| compound | symmetry | method | contrast for dense lines and spaces on the mask [%] | reticle-induced offset in best focus between two pitches [nm] |
|---|---|---|---|---|
| In2PdRh | P4/mmm, no. 123 | Meep, on r²SCAN+rVV10 | 96.7 | 5.8 |